First-principles data

WSi2/Si(001) interface by r²SCAN -> energy per unit interface area 1.71 J/m2
VSi2 on ZnS(001) by r²SCAN -> energy per unit interface area 1.57 J/m2
Ni2Ge/CdSe(0001) interface by r²SCAN -> energy per unit interface area 1.13 J/m2
ZrC/GaP(110) interface by r²SCAN -> energy per unit interface area 0.911 J/m2